MgTiCuIn (space group P4mm), (110) surface, 10.7 Å film by HSE → density of states N(E) averaged over approximately E$_F$ ± 0.2 eV 0.685 states/eV per atom
Ba3SnN (space group P63/mmc), (11-20) surface, 11.3 Å film by GGA-PBEsol → density of states N(E) averaged over approximately E$_F$ ± 0.2 eV 0.830 states/eV per atom
(100)-oriented TaTi$_2$Si$_3$ surface (space group P2/m, no. 10), 8.4 Å film by HSE → density of states N(E) averaged over approximately E$_F$ ± 0.2 eV 0.567 states/eV per atom
(010)-oriented Au$_2$Cu$_{13}$ surface (space group P-1, no. 2), 10.8 Å film by GGA-PBEsol → density of states N(E) averaged over approximately E$_F$ ± 0.2 eV 0.299 states/eV per atom
(110)-oriented TiMo$_2$Al surface (space group F-43m, no. 216), 6.6 Å film by HSE → density of states N(E) averaged over approximately E$_F$ ± 0.2 eV 0.476 states/eV per atom
(110)-oriented Sc$_3$Pd$_2$Cu surface (space group P4/mmm, no. 123), 9.2 Å film by TM (remark: doubtful) → density of states N(E) averaged over approximately E$_F$ ± 0.2 eV 0.704 states/eV per atom
(100)-oriented CaCo$_2$P$_2$ surface (space group P4/nmm, no. 129), 3.8 Å film by LDA → density of states N(E) averaged over approximately E$_F$ ± 0.2 eV 0.915 states/eV per atom, spin polarisation in the vicinity of the Fermi level -28.46 %, maximum local spin moment 0.774 Bohr magnetons
(110)-oriented Mg$_8$Au$_3$Sn$_2$ surface (space group Cmmm, no. 65), 7.6 Å film by N12-SX → density of states N(E) averaged over approximately E$_F$ ± 0.2 eV 0.414 states/eV per atom
(010)-oriented HfNbNiSi$_2$ surface (space group C2/m, no. 12), 3.8 Å film by GGA-PBEsol → density of states N(E) averaged over approximately E$_F$ ± 0.2 eV 0.625 states/eV per atom
(100)-oriented NbSiSb surface (space group P4/nmm, no. 129), 3.6 Å film by TASK → density of states N(E) averaged over approximately E$_F$ ± 0.2 eV 0.925 states/eV per atom
(11-20)-oriented Mo$_2$Ru$_3$Ni surface (space group P3m1, no. 156), 4.1 Å film by r2SCAN+rVV10 → density of states N(E) averaged over approximately E$_F$ ± 0.2 eV 1.105 states/eV per atom
Ca3Mg2Zn2, (100) film, about 11 Å thick (on the ordered crystal's own axes) by LDA → density of states N(E) averaged over approximately E$_F$ ± 0.2 eV 0.872 states/eV per atom
NiCu3 (space group I4/mmm) by HSE → density of states N(E) averaged over approximately E$_F$ ± 0.2 eV 0.242 states/eV per atom
(110)-oriented AgCu$_2$Al surface (space group P4mm, no. 99), 4.3 Å film by GGA-PBEsol → density of states N(E) averaged over approximately E$_F$ ± 0.2 eV 0.527 states/eV per atom
(100)-oriented Pd$_5$Au$_4$Ag$_2$ surface (space group P-1, no. 2), 4.8 Å film by r²SCAN (remark: doubtful) → density of states N(E) averaged over approximately E$_F$ ± 0.2 eV 0.722 states/eV per atom
CoPt2 (space group Cmcm) by LDA → density of states N(E) averaged over approximately E$_F$ ± 0.2 eV 1.089 states/eV per atom, spin polarisation in the vicinity of the Fermi level -41.76 %, maximum local spin moment 1.812 Bohr magnetons